formula; symmetry; case; method; remark; result
CuTaO3; R-3c; -; r2SCAN+U with the gap of HSE06, with independent particles; -; "film extinction coefficient at 193 nm 0.97; index of refraction of the film at 193 nm 2.56"
Ba6Sr3Pb3Cu6Sn6Sb2S32; R3; -; hybrid DFT (HSE06); -; V/N 25.9 A^3/atom
Sc3Al3C2O5; P63/mmc; -; r2SCAN+rVV10; -; enthalpy of formation -2.59 eV/atom
Zn2Re2O9; C2/m; (011)-oriented surface; DFT (r2SCAN); -; surface energy σ 0.16 J m-2
1T-PtS2; P-3m1; -; a thermal average over PBEsol's bands (fitted to HSE06's, with spin-orbit coupling); -; valence-band conductivity effective mass based on HSE06 bands 0.621 m₀
CaTaN2; R-3m; -; DFT (r2SCAN); -; "ρ_ph(300 K) along the best-conducting direction (r2SCAN) 52.00 micro-ohm cm; resistivity anisotropy ρ_max/ρ_min (r2SCAN) 1.85; phonon-limited resistivity at 77 K from the Ziman formula (r2SCAN) 10.25 micro-ohm cm; r2SCAN relative temperature coefficient of the electron-phonon resistivity, d(ln ρ)/dT, at 300 K 0.389 % per K; Drude relaxation time at 300 K (r2SCAN) 2.8 fs; ħω_p (r²SCAN) 5.35 eV"
K8Al2O7; P21/c; -; DFT (r2SCAN); -; "rigidity modulus 17 GPa; tensile modulus 46 GPa"
BaSr3In6Ga2Ge15; R3; (11-23) surface; DFT (r2SCAN); may be polar; surface energy σ 0.70 J m-2